Relaxed structures from a DFT study of interstitial Li at the Si core of the Lomer edge dislocation in SiC (F-43m)

They can include metastable forms and reference structures, such as a clean host or a free molecule. Learned potentials proposed many of the starting structures, and made any amorphous part.

The defect in the dipole's cell (C280LiSi280, charge +1), relaxed in r2SCAN:
561
Lattice="15.3561 -15.482 -1.5404 15.3562 15.482 1.5401 0 0 12.3218" pbc="T T T"
Si 15.304 -13.822 0.001
C 13.911 -12.652 0
C 16.958 -12.724 0
Si 15.745 -9.396 0
Si 18.824 -9.438 0.001
Si 12.736 -9.32 0
Si 9.728 -9.208 0
C 20.43 -8.35 0.001
C 14.275 -8.264 0
C 17.312 -8.303 0
C 8.187 -8.194 0
C 11.269 -8.207 0
Si 6.647 -5.166 0
Si 9.727 -5.166 0
Si 12.737 -5.075 0
Si 15.735 -4.991 0
Si 18.823 -4.948 0
Si 21.967 -4.878 0
Si 25.12 -4.878 0
C 8.187 -4.177 0
C 5.177 -4.06 0
C 11.197 -4.06 0
C 14.166 -3.908 0
C 17.217 -3.862 0
C 20.341 -3.791 0
C 26.746 -3.792 0
C 23.544 -3.693 0
Si 7.01 -1.09 0
Si 9.364 -1.089 0
Si 4.153 -0.694 0
Si 12.221 -0.693 0
Si 1.113 -0.589 0
Si 15.262 -0.589 0
Si 18.361 -0.518 0
Si 28.726 -0.518 0
Si 21.553 -0.365 0
Si 25.534 -0.365 0
C 15.062 -14.907 1.54
Si 14.07 -11.564 1.541
Si 17.117 -11.63 1.542
C 18.756 -10.557 1.541
C 15.661 -10.488 1.54
C 12.676 -10.374 1.54
Si 8.187 -7.185 1.541
Si 11.273 -7.188 1.541
Si 14.287 -7.197 1.541
Si 17.325 -7.192 1.541
Si 20.434 -7.2 1.542
Si 23.544 -7.204 1.542
C 6.641 -6.176 1.541
C 9.734 -6.176 1.541
C 12.777 -6.118 1.541
C 15.788 -6.083 1.54
C 18.867 -6.075 1.541
C 21.988 -6.035 1.541
Si 8.187 -3.186 1.545
Si 5.243 -3.027 1.544
Si 11.131 -3.026 1.544
Si 14.049 -2.827 1.541
Si 17.102 -2.761 1.541
Si 20.259 -2.667 1.54
Si 26.828 -2.667 1.54
Si 23.544 -2.537 1.54
C 6.769 -2.057 1.548
C 9.605 -2.057 1.548
C 3.927 -1.763 1.542
C 12.447 -1.762 1.542
C 15.468 -1.673 1.541
C 18.562 -1.613 1.54
C 28.525 -1.613 1.54
C 21.773 -1.481 1.54
C 25.314 -1.481 1.54
Si 3.024 1.595 1.543
Si 13.351 1.595 1.543
Si 16.427 1.66 1.541
Si 19.443 1.757 1.54
Si 27.644 1.757 1.54
Si 22.255 2.085 1.54
Si 24.832 2.085 1.54
C 8.189 2.439 1.538
C 4.751 2.664 1.542
C 11.624 2.664 1.542
C 14.773 2.758 1.54
C 17.82 2.83 1.54
C 20.702 3.048 1.54
C 26.385 3.049 1.54
C 23.544 3.322 1.54
Si 6.618 5.958 1.545
Si 9.757 5.957 1.545
Si 12.907 6.044 1.542
Si 15.986 6.086 1.541
Si 18.995 6.162 1.54
Si 22.002 6.274 1.54
C 8.188 7.113 1.541
C 11.301 7.132 1.541
C 14.419 7.178 1.54
C 17.456 7.218 1.54
C 20.461 7.275 1.54
Si 18.993 10.406 1.54
Si 12.908 10.533 1.541
Si 15.996 10.491 1.54
C 14.514 11.62 1.54
C 17.565 11.573 1.54
Si 6.152 1.434 1.571
Si 10.223 1.434 1.572
Si 15.308 -13.821 3.081
C 13.914 -12.652 3.08
C 16.965 -12.725 3.081
Si 15.745 -9.396 3.081
Si 18.825 -9.439 3.082
Si 12.736 -9.32 3.081
Si 9.728 -9.208 3.081
C 20.431 -8.353 3.081
C 14.275 -8.264 3.081
C 17.312 -8.303 3.081
C 8.187 -8.195 3.081
C 11.27 -8.207 3.081
Si 6.648 -5.166 3.083
Si 9.727 -5.166 3.083
Si 12.737 -5.075 3.082
Si 15.734 -4.99 3.081
Si 18.823 -4.948 3.081
Si 21.967 -4.878 3.081
Si 25.12 -4.878 3.081
C 8.187 -4.179 3.084
C 5.177 -4.061 3.083
C 11.198 -4.061 3.083
C 14.166 -3.908 3.081
C 17.217 -3.861 3.081
C 20.341 -3.791 3.081
C 26.746 -3.791 3.081
C 23.544 -3.693 3.081
Si 7.035 -1.038 3.083
Si 9.34 -1.038 3.083
Si 4.16 -0.685 3.086
Si 12.214 -0.685 3.086
Si 1.115 -0.586 3.082
Si 15.26 -0.586 3.082
Si 18.36 -0.517 3.081
Si 28.727 -0.517 3.081
Si 21.553 -0.365 3.081
Si 25.535 -0.365 3.081
C 5.88 0.369 3.09
C 10.495 0.369 3.09
C 2.79 0.513 3.081
C 13.584 0.513 3.081
C 16.669 0.575 3.081
C 19.764 0.672 3.081
C 27.323 0.672 3.08
C 22.725 1.068 3.08
C 24.362 1.068 3.08
Si 8.188 3.588 3.087
Si 4.898 3.77 3.087
Si 11.476 3.77 3.087
Si 14.614 3.851 3.082
Si 17.661 3.918 3.081
Si 20.61 4.099 3.081
Si 26.477 4.1 3.08
Si 23.544 4.287 3.08
C 6.594 4.784 3.079
C 9.78 4.784 3.079
C 12.975 4.924 3.082
C 16.069 4.993 3.081
C 19.055 5.108 3.081
C 22.014 5.27 3.081
C 25.073 5.27 3.08
Si 11.297 8.282 3.082
Si 14.406 8.29 3.081
Si 17.443 8.285 3.081
Si 20.458 8.294 3.081
C 9.743 9.447 3.081
C 12.864 9.407 3.081
C 15.943 9.399 3.081
C 18.953 9.364 3.081
Si 14.629 12.721 3.081
Si 17.682 12.654 3.081
C 16.263 13.809 3.081
C 15.064 -14.907 4.621
Si 14.071 -11.564 4.621
Si 17.12 -11.631 4.621
C 18.758 -10.56 4.621
C 15.663 -10.489 4.621
C 12.676 -10.374 4.621
Si 8.187 -7.185 4.621
Si 11.272 -7.188 4.621
Si 14.287 -7.197 4.621
Si 17.325 -7.192 4.621
Si 20.435 -7.202 4.621
Si 23.544 -7.205 4.621
C 6.641 -6.177 4.622
C 9.734 -6.177 4.622
C 12.777 -6.118 4.622
C 15.788 -6.083 4.621
C 18.868 -6.075 4.621
C 21.989 -6.036 4.621
Si 8.187 -3.174 4.622
Si 5.248 -3.018 4.622
Si 11.126 -3.018 4.622
Si 14.046 -2.825 4.622
Si 17.101 -2.76 4.621
Si 20.259 -2.666 4.621
Si 26.828 -2.667 4.621
Si 23.544 -2.537 4.621
C 6.771 -2.047 4.62
C 9.604 -2.047 4.62
C 3.925 -1.762 4.623
C 12.449 -1.762 4.623
C 15.468 -1.672 4.621
C 18.562 -1.613 4.621
C 28.525 -1.613 4.621
C 21.773 -1.481 4.621
C 25.314 -1.481 4.621
Si 6.228 1.438 4.627
Si 10.147 1.438 4.627
Si 3.04 1.597 4.622
Si 13.335 1.597 4.622
Si 16.423 1.661 4.621
Si 19.441 1.757 4.621
Si 27.646 1.758 4.621
Si 22.255 2.085 4.621
Si 24.832 2.085 4.621
C 8.187 2.409 4.618
C 4.776 2.657 4.621
C 11.598 2.656 4.621
C 14.766 2.757 4.621
C 17.817 2.83 4.621
C 20.702 3.048 4.621
C 26.385 3.048 4.621
C 23.544 3.322 4.621
Si 6.621 5.949 4.622
Si 9.754 5.949 4.622
Si 12.906 6.043 4.622
Si 15.985 6.085 4.621
Si 18.994 6.162 4.621
Si 22.002 6.274 4.621
C 8.187 7.111 4.621
C 11.299 7.129 4.621
C 14.418 7.178 4.621
C 17.455 7.218 4.621
C 20.461 7.275 4.621
Si 18.994 10.407 4.622
Si 12.908 10.534 4.621
Si 15.996 10.491 4.621
C 14.514 11.621 4.621
C 17.565 11.574 4.621
Si 15.308 -13.821 6.161
C 13.914 -12.652 6.161
C 16.965 -12.725 6.161
Si 15.746 -9.396 6.161
Si 18.825 -9.439 6.159
Si 12.737 -9.32 6.161
Si 9.729 -9.209 6.161
C 20.431 -8.353 6.161
C 14.276 -8.264 6.161
C 17.312 -8.303 6.161
C 8.187 -8.195 6.161
C 11.27 -8.208 6.161
Si 6.649 -5.163 6.161
Si 9.726 -5.163 6.161
Si 12.736 -5.073 6.161
Si 15.734 -4.99 6.161
Si 18.822 -4.948 6.161
Si 21.967 -4.878 6.16
Si 25.12 -4.878 6.16
C 8.187 -4.175 6.161
C 5.178 -4.058 6.161
C 11.196 -4.058 6.161
C 14.166 -3.908 6.161
C 17.217 -3.861 6.161
C 20.341 -3.791 6.161
C 26.747 -3.791 6.161
C 23.544 -3.693 6.161
Si 7.037 -1.038 6.161
Si 9.337 -1.038 6.161
Si 4.17 -0.679 6.161
Si 12.204 -0.679 6.161
Si 1.119 -0.585 6.161
Si 15.256 -0.585 6.161
Si 18.359 -0.517 6.161
Si 28.728 -0.517 6.161
Si 21.552 -0.365 6.161
Si 25.535 -0.365 6.161
C 5.895 0.377 6.161
C 10.48 0.377 6.161
C 2.795 0.514 6.161
C 13.579 0.514 6.161
C 16.667 0.575 6.161
C 19.763 0.672 6.161
C 27.324 0.672 6.161
C 22.725 1.068 6.161
C 24.362 1.068 6.161
Si 8.187 3.581 6.161
Si 4.904 3.765 6.161
Si 11.471 3.765 6.161
Si 14.611 3.851 6.161
Si 17.66 3.917 6.161
Si 20.61 4.099 6.161
Si 26.477 4.099 6.161
Si 23.544 4.287 6.161
C 6.596 4.783 6.161
C 9.779 4.783 6.161
C 12.973 4.922 6.161
C 16.068 4.993 6.161
C 19.055 5.108 6.161
C 22.014 5.269 6.161
C 25.074 5.269 6.161
Si 11.296 8.28 6.161
Si 14.406 8.29 6.161
Si 17.444 8.285 6.161
Si 20.458 8.294 6.162
C 9.742 9.446 6.161
C 12.863 9.407 6.161
C 15.943 9.399 6.161
C 18.953 9.363 6.162
Si 14.63 12.722 6.161
Si 17.684 12.657 6.162
C 16.263 13.81 6.161
C 15.062 -14.907 7.701
Si 14.07 -11.564 7.701
Si 17.117 -11.63 7.7
C 18.756 -10.557 7.7
C 15.662 -10.488 7.701
C 12.676 -10.374 7.701
Si 8.187 -7.185 7.701
Si 11.272 -7.188 7.701
Si 14.287 -7.197 7.701
Si 17.325 -7.192 7.701
Si 20.434 -7.2 7.7
Si 23.544 -7.204 7.7
C 6.641 -6.177 7.7
C 9.734 -6.177 7.7
C 12.777 -6.118 7.7
C 15.788 -6.083 7.701
C 18.867 -6.075 7.701
C 21.988 -6.035 7.701
Si 8.187 -3.175 7.7
Si 5.248 -3.018 7.7
Si 11.126 -3.018 7.7
Si 14.046 -2.825 7.7
Si 17.101 -2.76 7.701
Si 20.259 -2.666 7.701
Si 26.828 -2.667 7.701
Si 23.544 -2.537 7.701
C 6.771 -2.047 7.702
C 9.604 -2.047 7.702
C 3.925 -1.762 7.699
C 12.449 -1.762 7.699
C 15.468 -1.672 7.701
C 18.562 -1.613 7.701
C 28.525 -1.613 7.701
C 21.773 -1.481 7.701
C 25.314 -1.481 7.701
Si 6.228 1.438 7.695
Si 10.147 1.438 7.696
Si 3.04 1.597 7.7
Si 13.335 1.597 7.7
Si 16.423 1.661 7.701
Si 19.441 1.757 7.701
Si 27.646 1.758 7.701
Si 22.255 2.085 7.701
Si 24.832 2.085 7.701
C 8.188 2.409 7.704
C 4.776 2.657 7.701
C 11.598 2.656 7.701
C 14.766 2.757 7.701
C 17.817 2.83 7.701
C 20.702 3.048 7.701
C 26.386 3.048 7.701
C 23.544 3.322 7.701
Si 6.621 5.95 7.7
Si 9.754 5.949 7.7
Si 12.906 6.043 7.7
Si 15.985 6.085 7.701
Si 18.994 6.162 7.701
Si 22.002 6.273 7.701
C 8.187 7.111 7.701
C 11.299 7.129 7.701
C 14.418 7.178 7.701
C 17.455 7.217 7.701
C 20.461 7.274 7.701
Si 18.995 10.409 7.701
Si 12.909 10.534 7.701
Si 15.997 10.491 7.701
C 14.514 11.621 7.701
C 17.565 11.573 7.701
Si 15.304 -13.822 9.241
C 13.911 -12.652 9.241
C 16.958 -12.724 9.241
Si 15.745 -9.396 9.241
Si 18.824 -9.438 9.24
Si 12.736 -9.32 9.241
Si 9.728 -9.208 9.241
C 20.43 -8.35 9.24
C 14.275 -8.264 9.241
C 17.312 -8.303 9.241
C 8.187 -8.195 9.241
C 11.269 -8.207 9.241
Si 6.648 -5.166 9.24
Si 9.727 -5.166 9.24
Si 12.737 -5.075 9.24
Si 15.734 -4.991 9.241
Si 18.823 -4.948 9.241
Si 21.967 -4.878 9.241
Si 25.12 -4.878 9.241
C 8.187 -4.179 9.238
C 5.177 -4.061 9.239
C 11.198 -4.061 9.239
C 14.166 -3.908 9.241
C 17.217 -3.861 9.241
C 20.341 -3.791 9.241
C 26.746 -3.792 9.241
C 23.544 -3.693 9.241
Si 7.035 -1.038 9.239
Si 9.34 -1.038 9.239
Si 4.16 -0.685 9.236
Si 12.214 -0.685 9.236
Si 1.115 -0.586 9.24
Si 15.26 -0.586 9.24
Si 18.36 -0.517 9.241
Si 28.727 -0.517 9.241
Si 21.553 -0.365 9.241
Si 25.535 -0.365 9.241
C 5.88 0.369 9.232
C 10.495 0.369 9.232
C 2.79 0.513 9.241
C 13.584 0.513 9.241
C 16.669 0.575 9.241
C 19.764 0.672 9.241
C 27.323 0.672 9.241
C 22.725 1.068 9.241
C 24.362 1.068 9.241
Si 8.188 3.588 9.235
Si 4.898 3.77 9.235
Si 11.476 3.77 9.235
Si 14.614 3.851 9.24
Si 17.661 3.917 9.241
Si 20.61 4.099 9.241
Si 26.477 4.099 9.241
Si 23.544 4.287 9.241
C 6.594 4.784 9.243
C 9.781 4.784 9.243
C 12.975 4.924 9.24
C 16.069 4.993 9.241
C 19.055 5.108 9.242
C 22.014 5.27 9.241
C 25.073 5.27 9.241
Si 11.297 8.282 9.24
Si 14.406 8.29 9.241
Si 17.444 8.285 9.241
Si 20.458 8.294 9.241
C 9.743 9.447 9.241
C 12.864 9.407 9.241
C 15.943 9.399 9.241
C 18.953 9.363 9.241
Si 14.63 12.722 9.241
Si 17.684 12.656 9.24
C 16.263 13.81 9.241
Si 10.223 1.434 10.75
C 15.062 -14.907 10.782
Si 14.069 -11.564 10.782
Si 17.115 -11.63 10.782
C 18.755 -10.557 10.782
C 15.661 -10.488 10.782
C 12.675 -10.373 10.782
Si 8.187 -7.185 10.781
Si 11.273 -7.188 10.781
Si 14.287 -7.197 10.781
Si 17.325 -7.192 10.781
Si 20.434 -7.2 10.782
Si 23.544 -7.203 10.782
C 6.641 -6.176 10.781
C 9.734 -6.176 10.781
C 12.777 -6.118 10.781
C 15.788 -6.083 10.781
C 18.867 -6.075 10.781
C 21.988 -6.035 10.782
Si 8.187 -3.186 10.777
Si 5.243 -3.027 10.778
Si 11.131 -3.026 10.778
Si 14.049 -2.827 10.781
Si 17.102 -2.761 10.781
Si 20.259 -2.667 10.781
Si 26.828 -2.667 10.781
Si 23.544 -2.537 10.781
C 6.769 -2.057 10.774
C 9.605 -2.057 10.774
C 3.927 -1.763 10.78
C 12.447 -1.762 10.78
C 15.468 -1.673 10.781
C 18.562 -1.613 10.781
C 28.525 -1.613 10.781
C 21.773 -1.481 10.781
C 25.314 -1.481 10.782
Si 6.152 1.433 10.751
Si 3.024 1.595 10.779
Si 13.351 1.595 10.779
Si 16.427 1.66 10.781
Si 19.443 1.757 10.782
Si 27.644 1.757 10.781
Si 22.255 2.085 10.782
Si 24.832 2.085 10.782
C 8.189 2.439 10.784
C 4.751 2.664 10.78
C 11.624 2.664 10.78
C 14.773 2.758 10.782
C 17.82 2.83 10.782
C 20.702 3.048 10.782
C 26.385 3.048 10.782
C 23.544 3.322 10.782
Si 6.618 5.958 10.777
Si 9.757 5.958 10.777
Si 12.907 6.044 10.78
Si 15.986 6.086 10.781
Si 18.995 6.162 10.781
Si 22.002 6.274 10.781
C 8.188 7.113 10.781
C 11.301 7.132 10.781
C 14.419 7.178 10.782
C 17.456 7.218 10.781
C 20.461 7.275 10.781
Si 18.994 10.407 10.78
Si 12.908 10.534 10.781
Si 15.996 10.491 10.781
C 14.514 11.62 10.781
C 17.565 11.574 10.781
C 5.915 0.382 12.322
C 10.458 0.383 12.322
C 2.795 0.514 12.322
C 13.58 0.514 12.322
C 16.669 0.575 12.322
C 19.764 0.672 12.322
C 27.323 0.672 12.322
Li 8.192 1.1 12.322
C 22.725 1.068 12.322
C 24.362 1.068 12.322
Si 8.188 3.648 12.322
Si 4.895 3.77 12.322
Si 11.479 3.77 12.322
Si 14.616 3.852 12.322
Si 17.662 3.918 12.322
Si 20.61 4.1 12.322
Si 26.477 4.1 12.322
Si 23.544 4.287 12.322
C 6.589 4.796 12.322
C 9.786 4.797 12.322
C 12.975 4.925 12.322
C 16.07 4.994 12.322
C 19.056 5.109 12.322
C 22.014 5.27 12.322
C 25.073 5.27 12.322
Si 11.297 8.282 12.322
Si 14.406 8.29 12.322
Si 17.444 8.285 12.322
Si 20.458 8.294 12.322
C 9.743 9.447 12.322
C 12.864 9.407 12.322
C 15.943 9.399 12.322
C 18.953 9.364 12.321
Si 14.629 12.721 12.322
Si 17.682 12.654 12.321
C 16.263 13.809 12.321
